crystal  symmetry  case  method  remark  result
LaN2  Fm-3m  -  LDA (VWN)  -  mean density of states in a window of roughly ±0.2 eV centred on EF 1.423 states/eV per atom; Fermi-surface average of vF 2.965 10⁵ m/s
Ba₂RuCdO₆  Fm3̄m  on the lattice of Ba2RuZnO6  HSE06  -  mean density of states in a window of roughly ±0.2 eV centred on EF 0.461 states/eV per atom; spin polarization around the Fermi energy 100 %; largest on-site spin moment 1.237 μ_B
In₃Se₄  R3̄m  at 3 GPa  r²SCAN+D3(BJ)  -  mean density of states in a window of roughly ±0.2 eV centred on EF 0.151 states/eV per atom
Sc₆RuSe₂  P6̄2m  on the lattice of Sc6RuTe2  PBEsol  -  mean density of states in a window of roughly ±0.2 eV centred on EF 1.098 states/eV per atom
Ta₂MoOs  Fm3̄m  +1.5% biaxial strain in the (111) plane  r2SCAN  -  mean density of states in a window of roughly ±0.2 eV centred on EF 0.231 states/eV per atom; Fermi-surface average of vF 4.963 10⁵ m/s; E_strained − E_unstrained 10.16 meV/atom; ⟨σ∥⟩ (tension positive) 6.665 GPa
CdSn₄S₂Te₃  I4/mmm  on the lattice of PbSn4S2Te3  r²SCAN+SOC  -  mean density of states in a window of roughly ±0.2 eV centred on EF 0.213 states/eV per atom
WNb₅Al₂  P4̄m2  on the lattice of WMo5Al2  BEEF-vdW  -  mean density of states in a window of roughly ±0.2 eV centred on EF 1.186 states/eV per atom
CuSnZn₂O₄  P2/m  -  PBEsol  -  mean density of states in a window of roughly ±0.2 eV centred on EF 0.170 states/eV per atom
Fe₆BSi₂  P6̄2m  -  PBEsol  -  mean density of states in a window of roughly ±0.2 eV centred on EF 0.618 states/eV per atom; spin polarization around the Fermi energy -36.81 %; largest on-site spin moment 2.169 μ_B
Ni₂AgSn  Ama2  -  r²SCAN+rVV10  -  mean density of states in a window of roughly ±0.2 eV centred on EF 0.610 states/eV per atom
La₃Pt₂CuIn₃  P6̄2m  +4.5% shear strain between [0001] and [1-100]  PBEsol  -  mean density of states in a window of roughly ±0.2 eV centred on EF 0.618 states/eV per atom; E_strained − E_unstrained 7.331 meV/atom; tangential stress 2.276 GPa
Zn4NiAuGa2  P4/mmm  on the lattice of Zn4NiCuGa2  HISS  -  mean density of states in a window of roughly ±0.2 eV centred on EF 0.200 states/eV per atom
CuAl₂Se₄  R3̄m  -  rev-vdW-DF2  doubtful  mean density of states in a window of roughly ±0.2 eV centred on EF 0.329 states/eV per atom
Mg₃Rh₄Ga  P4/mmm  -  rMS-RPBEl  doubtful  mean density of states in a window of roughly ±0.2 eV centred on EF 0.410 states/eV per atom
Ni₃Al  I4/mmm  -  SCAN  -  mean density of states in a window of roughly ±0.2 eV centred on EF 1.284 states/eV per atom; Fermi-surface average of vF 1.799 10⁵ m/s
MoCr3Al2C2  P3m1  -0.5% biaxial strain in the (10-10) plane  OFR2  -  mean density of states in a window of roughly ±0.2 eV centred on EF 0.720 states/eV per atom
CaCuAsF  P4/nmm  +1% uniaxial strain along [100]  r2SCAN  -  mean density of states in a window of roughly ±0.2 eV centred on EF 0.411 states/eV per atom; E_strained − E_unstrained 0.548 meV/atom; uniaxial stress σ (positive in tension) 0.496 GPa
Fe₄CoPd₂Ni  I4/mmm  -  HSE06  -  mean density of states in a window of roughly ±0.2 eV centred on EF 0.349 states/eV per atom; spin polarization around the Fermi energy -46.50 %; largest on-site spin moment 3.270 μ_B
Fe₃CoMnNi  P4mm  -1.6% biaxial strain in the (001) plane  PBEsol+SOC  -  mean density of states in a window of roughly ±0.2 eV centred on EF 1.366 states/eV per atom; largest on-site spin moment 2.686 μ_B; max. abs. orbital moment on a single atom 0.068 μ_B
Sr₂AuIn  Amm2  -  r2SCAN  -  mean density of states in a window of roughly ±0.2 eV centred on EF 0.776 states/eV per atom; Fermi-surface average of vF 4.139 10⁵ m/s; Voigt–Reuss–Hill shear modulus 12.25 GPa; Hill Young's modulus EH 32.68 GPa; Poisson's ratio (Voigt–Reuss–Hill average) 0.334; longitudinal wave speed cL in a polycrystal 2.817 km/s
TiMoReS₆  Cm  +3.6% uniaxial strain along [100]  SCAN+rVV10  -  mean density of states in a window of roughly ±0.2 eV centred on EF 0.171 states/eV per atom
Ti₂CoAl₅  P4/mmm  at 4.5 GPa  r2SCAN  -  mean density of states in a window of roughly ±0.2 eV centred on EF 0.454 states/eV per atom; spin polarization around the Fermi energy -30.09 %; largest on-site spin moment 1.373 μ_B
Ti6C  P-31m  on the lattice of Hf6C  HSE12s  -  mean density of states in a window of roughly ±0.2 eV centred on EF 0.339 states/eV per atom
Au₃Cu  Pm3̄m  +2% biaxial strain in the (110) plane  LDA  doubtful  mean density of states in a window of roughly ±0.2 eV centred on EF 0.330 states/eV per atom; Fermi-surface average of vF 8.351 10⁵ m/s